crystal	symmetry	system	functional	remark	result
SiHCl3 adsorbed at the bare (0001) face of α-Al2O3	-	coverage 0.73 per nm², intact	rev-vdW-DF2//r²SCAN+rVV10	not checked against measurements; at best metastable, as a reacted form is lower in r2SCAN+rVV10; a bond of the surface opens	E_ad (negative values indicate attraction to the surface) -1.23 eV
the reaction cyclo[C(CHCH2)CHCHCHCHCH]* → cyclo[C(CHCH)CHCHCHCHCH]* + H* on Ru(0001)	-	-	rev-vdW-DF2	this method missed its lab check	intrinsic activation energy of the surface step, from the adsorbed reactant 0.50 eV; E_TS − E(gas-phase reactant) -3.25 eV
AlMe2Cl adsorbed on amorphous InGaZnO4 with 6.9 OH per nm²	-	coverage 0.86 per nm², intact	ωB97M-V//r²SCAN+rVV10	not checked against measurements; one small patch, and a learned potential made the glass; the surface is metastable, as it has a lower form; a bond of the surface opens	adsorption energy relative to half a free dimethylaluminium chloride molecule, [AlMe2Cl]2 -1.58 eV
reaction MoCp(CO)2(NO)* → MoCp(CO)(NO)* + CO* on Mo(321)	-	-	RPBE//rev-vdW-DF2	the barrier may be too low, as DFT didn't follow the whole path; it probably has a faster way to split	intrinsic activation energy of the surface step, from the adsorbed reactant 0.47 eV; E_TS − E(gas-phase reactant) -2.80 eV
amorphous Si3N4 with 4.3 NH2/nm² and 4.3 NH/nm²	-	band of the bend of NH bonded to two Si (the 3rd highest in wavenumber of 3 such; one mode per cell), 1.2 nm² cell	GGA-PBEsol	not checked against measurements; one small patch, and a learned potential made the glass	IR band intensity per simulation cell (electric field along the surface normal) 1.1 km/mol
a-SiO2 slab with 4.1 surface OH per nm²	-	reaction C4H11O2Si* + H* → C4H10 + H2O2Si* at a full inhibitor layer of butyltrihydroxysilane (bound by Si(nBu)(OH)3 + H* → SiC4H11O2* + H2O; 2.8 per nm²), 1.45 nm² cell	r²SCAN+rVV10	this method missed its lab check on layers' densities and losses; a higher saddle may lie on the way; one patch of a glass that a learned potential made; the slab has a lower form	energy barrier to reaction 2.48 eV
electron-attachment-induced cleavage of vapor-phase SnH2(OH2) into neutral SnH(OH2) and the atomic hydrogen anion	-	-	CCSD(T)//ωB97X-D3(BJ)	not checked against measurements	minimum energy thermochemically required for the reaction at 0 K 2.02 eV
acid hydrolysis of the Si–N bond of Si(NH2)2-NH in the Si(NH2)2NH(SiH2NH)2 ring (silicon nitride cluster model) with H3O⁺ in aqueous solution	-	3 further explicit waters, etchant at 1 mol/L, associative path	r²SCAN-D4/SMD//B3LYP-D4	this method missed its lab check; the change with temperature is unreliable; probably overstates the barrier, as another protonated group would leave first; another path, with a much lower barrier, may be taken instead; ωB97M-V's Si-N barriers are far below those from measured etch rates	log10 of the Eyring rate constant per bond (s⁻¹) at 80 °C and 1 M etchant 4.5; log10 of the Eyring rate constant per bond (s⁻¹) at 160 °C and 1 M etchant 5.8
amorphous In-Ga-Zn-O (In:Ga:Zn = 5:1:3)	-	O atom (neighbours Zn at 1.97 Å (which has 4 O), In at 2.13 Å (5 O), In at 2.22 Å (4 O), In at 2.35 Å (6 O); 2.66 Å from the defect) at an O vacancy (charge 0; the missing O was bonded to 3 In and 1 Ga; nearest metals In at 2.0 Å, In at 2.1 Å, In at 2.3 Å, Ga at 2.6 Å and In at 3.5 Å)	r²SCAN	such values missed their lab check; a learned potential made the glass; it may ionize in a larger cell	¹⁷O NMR quadrupolar coupling parameter C_Q 3.49 MHz; quadrupole asymmetry parameter η 0.49
clean (100) surface of TiN	-	reaction [C4H9O3P]H* + MoOCl4 → [C4H9O3P]MoOCl3* + HCl at a full inhibitor layer of butylphosphonic acid (bound by BuPO3H2 → PC4H10O3* + ½ H2; 5.6 per nm²), less one molecule per cell,, 1.78 nm² cell, gas at 10 Pa	transition-state theory on rev-vdW-DF2//r²SCAN+rVV10	not checked against measurements; each molecule is taken to wait as the bound ion; the adsorbed precursor is ionized, so this holds only at about one per cell; with estimated vibrations	k_B T² d ln k/dT for the reaction from the adsorbed state at 400 °C 1.75 eV; log10 of the forward rate constant from the adsorbed state (s⁻¹) at 400 °C -2.2
HfRuP	P-62m	(10-11) top surface, current in that plane and perpendicular to [-12-10], single crystal with fully diffuse surfaces	PBEsol + a Boltzmann size-effect model	not checked against measurements; its bulk resistivity comes from a calculation that missed its lab check; the lattice has imaginary phonons at 295 K in one or more functionals; the mean free path is too short for Boltzmann transport to be reliable	295 K resistivity of a square nanowire, 5 nm × 5 nm cross-section 368 μΩ-cm; 295 K resistivity of a square nanowire, 10 nm × 10 nm cross-section 340 μΩ-cm; 295 K resistivity of a square nanowire, 20 nm × 20 nm cross-section 327 μΩ-cm
gas-phase ion-pair formation e⁻ + GeH2Ph → GeH2⁻ + Ph⁺ + e⁻	-	-	r²SCAN-D4//ωB97X-D3(BJ)	not checked against measurements	minimum energy thermochemically required for the reaction at 0 K 9.62 eV
Al	-	r2SCAN structure	PBEsol + Boltzmann transport with a constant mean free path	the same calculation in r2SCAN missed its lab check	low-field Hall coefficient R_0 at T = 295 K -0.409 ×10⁻¹⁰ m³/C
otherwise H-terminated 4H-SiC(000-1) with bilayer steps	-	reaction Br* + H* → HBr(g) (recombinative desorption) at an atom of a step's edge and the lower terrace's nearest (Si-Br and C-H), 2.62 nm² cell	transition-state theory on rev-vdW-DF2//r²SCAN+rVV10	r2SCAN+rVV10 missed its lab check on barriers; a spin crossing wasn't calculated; the products lie above the transition state	log10 of the rate coefficient for crossing the barrier, in s⁻¹, at 1100 °C 1.0; log10 of the rate coefficient for crossing the barrier, in s⁻¹, at 1350 °C 3.2; log10 of the rate coefficient for crossing the barrier, in s⁻¹, at 1600 °C 4.8
Si	Fd-3m, #227	B substituting for Si at the Lomer dislocation, Burgers vector 1/2⟨110⟩, line along ⟨110⟩, glide plane (001), core structure: 5/7 ring, one defect per 15.4 Å of line	r²SCAN	this method missed its lab check; may be wrong, to judge by measurements; the crystal between the cell's cores is strongly sheared	binding energy to the dislocation in charge state -1 (positive = attractive) 0.85 eV
InP (F-43m) with Mg replacing 1.56% of the In atoms (3.1×10²⁰ cm⁻³)	-	periodic array of neutral dopants, at the undoped r2SCAN+rVV10 lattice, no spin-orbit coupling	LAK on r²SCAN geometries	not checked against measurements	E_F depth below E_V (undoped host in the RBA, same hole density p) 0.106 eV; rigid-band density of states at the Fermi level of the undoped host at the same hole concentration 4.4e+21 per eV per cm³